Simulation summary

| formula | symmetry | system | theory | CBM effective mass [m_e] |
|---|---|---|---|---|
| Ba2HFBr2 | P-4m2, #115 | - | r2SCAN | 0.55 |
| MnZnGa4O8 | F-43m | +2% biaxial strain in the (111) plane, other dimensions held | PBEsol | 0.18 |